Crystal	System	Method	Remark	E_ad (negative values indicate attraction to the surface) [eV]
InEt3 adsorbed on α-cristobalite SiO2(101) with 4.9 single silanols per nm²	adsorbed as the whole molecule, 0.61 per square nanometre	RPBE-D3//r²SCAN+rVV10	the same calculation in r2SCAN+rVV10 missed its lab check	-0.80